Calculations on RbCrVS3 (space group P21/m) with r2SCAN meta-GGA yield a 4p orbital population per Rb atom (occupied states) of 6.0, a centre of gravity of the occupied Rb 4p states with respect to the top of the valence band of -11.84 eV, a 3d orbital population per Cr atom (occupied states) of 4.9, a centre of gravity of the occupied Cr 3d states with respect to the top of the valence band of -2.12 eV, a 3d orbital population per V atom (occupied states) of 3.8 and a centre of gravity of the occupied V 3d states with respect to the top of the valence band of -2.42 eV.

With r2SCAN meta-GGA, we obtain for AlGa3Ir4 (space group No. 123) a 3p orbital population per Al atom (occupied states) of 2.1 and an EF-referenced center of mass of the occupied Al 3p partial DOS of -5.76 eV.

Calculations on MnCo2S4 (space group No. 91) with r2SCAN meta-GGA yield a 3d orbital population per Co atom (occupied states) of 7.6, an EF-referenced center of mass of the occupied Co 3d partial DOS of -2.32 eV, a 3d orbital population per Mn atom (occupied states) of 5.3, an EF-referenced center of mass of the occupied Mn 3d partial DOS of -3.53 eV, a 3p orbital population per S atom (occupied states) of 4.7 and an EF-referenced center of mass of the occupied S 3p partial DOS of -4.07 eV.

Calculations on Al4Fe5V (space group No. 123) with r2SCAN meta-GGA yield a 3d orbital population per V atom (occupied states) of 3.9, an EF-referenced center of mass of the occupied V 3d partial DOS of -3.00 eV, a 3d orbital population per Fe atom (occupied states) of 6.9, an EF-referenced center of mass of the occupied Fe 3d partial DOS of -2.58 eV, a 3p orbital population per Al atom (occupied states) of 2.5 and an EF-referenced center of mass of the occupied Al 3p partial DOS of -4.19 eV.

Calculations on H2SO5 (space group No. 61) with r2SCAN+rVV10 yield a 1s orbital population per H atom (occupied states) of 0.4, a centre of gravity of the occupied H 1s states with respect to the top of the valence band of -7.60 eV, a 3p orbital population per S atom (occupied states) of 1.3, a centre of gravity of the occupied S 3p states with respect to the top of the valence band of -6.11 eV, a 2p orbital population per O atom (occupied states) of 4.6 and a centre of gravity of the occupied O 2p states with respect to the top of the valence band of -3.11 eV.

Calculations on Mn2GeTe2F2 (space group No. 115) with r2SCAN meta-GGA yield a 5s orbital population per Te atom (occupied states) of 1.8, a centre of gravity of the occupied Te 5s states with respect to the top of the valence band of -11.58 eV, a 5p orbital population per Te atom (occupied states) of 4.5, a centre of gravity of the occupied Te 5p states with respect to the top of the valence band of -3.03 eV, a 2p orbital population per F atom (occupied states) of 5.7 and a centre of gravity of the occupied F 2p states with respect to the top of the valence band of -7.07 eV.

Calculations on RhTb6Br10 (space group No. 2) with r2SCAN+rVV10 yield a 5d orbital population per Tb atom (occupied states) of 1.8, a centre of gravity of the occupied Tb 5d states with respect to the top of the valence band of -3.37 eV, a 4d orbital population per Rh atom (occupied states) of 8.1, a centre of gravity of the occupied Rh 4d states with respect to the top of the valence band of -3.22 eV, a 4p orbital population per Br atom (occupied states) of 5.4 and a centre of gravity of the occupied Br 4p states with respect to the top of the valence band of -5.27 eV.

With r2SCAN meta-GGA, we obtain for CuFeO (space group P4/nmm) a 3d orbital population per Cu atom (occupied states) of 9.7, an EF-referenced center of mass of the occupied Cu 3d partial DOS of -3.04 eV, a 3d orbital population per Fe atom (occupied states) of 6.2, an EF-referenced center of mass of the occupied Fe 3d partial DOS of -3.98 eV, a 2p orbital population per O atom (occupied states) of 5.2 and an EF-referenced center of mass of the occupied O 2p partial DOS of -5.63 eV.